DFT results

Formula; System; Method; Remark; Initial-state O 1s binding-energy shift (relative to its element's mean in the defect-free film) [eV]; Initial-state O 1s binding-energy shift (relative to the same atom without the defect) [eV]
amorphous-phase InGaZnO4; "O atom (bonded to 3 In and 1 Zn; 3.49 Å from the defect) at interstitial H (charge -1; as a hydroxyl; nearest metals In at 2.6 Å, Zn at 2.6 Å, Ga at 2.7 Å, Ga at 2.8 Å and In at 3.0 Å)"; r2SCAN; "not checked against measurements; a learned potential made the glass; metals trap two of the electrons, and in HSE06 such forms are almost never as stable as charge +1; includes a lasting rearrangement of the glass; without the cell's charged background, about 0.2 eV higher per unit of positive charge; with the core hole its sign may differ"; -0.27; -0.14